Computed values

tetragonal Sr₂ZnO₂Br₂ (No. 139) | r2SCAN+rVV10 | ⟨m*⟩(heavier carrier)/⟨m*⟩(lighter carrier) 1.89
tetragonal Sr₂ScO₃Cl (No. 129) | r2SCAN+rVV10 | ⟨m*⟩(heavier carrier)/⟨m*⟩(lighter carrier) 2.92
tetragonal Zn₃WN₄ (No. 121) | derived from a calculation of effective masses (r2SCAN on LDA's structure, without spin-orbit coupling) | ⟨m*⟩(heavier carrier)/⟨m*⟩(lighter carrier) 1.64